DFT results

Rb2CuCl2F4 (I4/mmm)
functional: r2SCAN meta-GGA
formation energy from the elements: -2.0 eV per atom

Nb4GaC2 (Cmcm)
functional: r2SCAN meta-GGA
formation energy from the elements: -0.6 eV per atom

YRhSi2 (Cmcm)
functional: r2SCAN meta-GGA
formation energy from the elements: -1.0 eV per atom

Mn2Ti3S8 (No. 12)
functional: r2SCAN meta-GGA
formation energy from the elements: -1.3 eV per atom

CrAsTe (No. 198)
functional: r2SCAN meta-GGA
formation energy from the elements: -0.3 eV per atom

Ag6Ga2Al3 (No. 166)
functional: r2SCAN meta-GGA
formation energy from the elements: 0.0 eV per atom

WMnB (No. 12)
functional: r2SCAN meta-GGA
formation energy from the elements: -0.2 eV per atom

CsCu2TcBr8 (C2/m)
functional: r²SCAN+U+rVV10
formation energy from the elements: -0.8 eV per atom